First-principles data

* CuPt-ordered Ga2PAs [#160], +3% strain applied along the [0001] axis: DFT-PBEsol volume 22 Å3/atom